formula & space group & system & method & result \\
\hline
Ge$_4$PbSi$_2$Zr & Pm & - & PBE & D(E) averaged from about 0.4 eV below to about 0.4 eV above E$_F$ 0.396 states/eV per atom \\
LiCuO2 & P3m1 & +1.8% shear strain between [11-20] and [0001] & PBEsol & D(E) averaged from about 0.2 eV below to about 0.2 eV above E$_F$ 1.109 states/eV per atom; average band velocity magnitude at E$_F$ 1.265 10⁵ m/s \\
F$_4$Sn & I4/mmm & - & GW (G0W0 from PBE) & computed band-gap energy 6.7 eV \\
MnFeCo2Ni4 & C2/m & - & PBEsol & D(E) averaged from about 0.2 eV below to about 0.2 eV above E$_F$ 1.058 states/eV per atom; near-E$_F$ spin polarization -14.30 %; largest local spin magnetic moment μ$_{spin}$ 2.763 μ_B \\